First-principles data

compound	symmetry	functional	remark	mean electron mass [m_e]
Ag2ZnSiSe3S	P1, no. 1	DFT (PBEsol)	-	0.13
InGaAl4P2Sb4	Cm, no. 8	DFT (PBEsol)	doubtful	0.19
BaSrPt2O6	Amm2	DFT (PBEsol)	-	1.53
Li2HgSiS3Se	Cm, no. 8	DFT (PBEsol)	-	0.22
CaAuO2	C2/m	TASK	-	0.43
KZn2AlO4	I-42m	DFT (r2SCAN)	-	0.31
K2PbSeTe	P2_1/m, no. 11	TM	-	0.38
Ga2AlPAs2	I-4m2, no. 119	BEEF-vdW	-	0.07
BaHfS3 (barium hafnium sulfide)	C2/m, no. 12	rev-vdW-DF2	-	0.20
Cs2RbPF6	Fm-3m, no. 225	DFT (LDA)	-	1.02
LiTaOsSi (lithium tantalum osmium silicide)	F-43m, no. 216	SCAN	-	0.32
AgAlC4P2N2	Cmm2, no. 35	DFT (r2SCAN)	doubtful	1.84